Calculations on a neutral carbon vacancy defect in tetragonal CGeSi2 in P-4m2, No. 115 (32 atoms/cell) with GGA-PBE yield a DOS near EF (about ±0.4 eV) of 0.286 states/eV per atom. With HSE06+D3(BJ), we obtain for a substitutional oxygen impurity at the fluorine site (1-fold site) in tetragonal stannic fluoride (SnF4) in I4/mmm, No. 139 (biaxial ε∥ = +0.8% on (001), 5% O) a theoretical energy gap between occupied and unoccupied states of 3.188 eV and a total magnetic moment per cell of 1 μB. With SevenNet-l3i5+D3(BJ) (machine-learned potential), we obtain for rhombohedral AlIn2O6Sc in R3, No. 146 a polycrystalline shear wave velocity of 3.588 km s⁻¹ and a Debye temperature (elastic) of 530.4 K. Calculations on a substitutional cadmium impurity at the vanadium site in rhombohedral Al3O6V in R3, No. 146 (substituted fraction x = 1/4) with GGA-PBE yield a lattice constant a of 4.924 Å, a lattice parameter c of 13.36 Å, an average distance from the dopant site to its 6 nearest neighbors of 2.258 Å and a relative change in volume per atom of 1.669 %.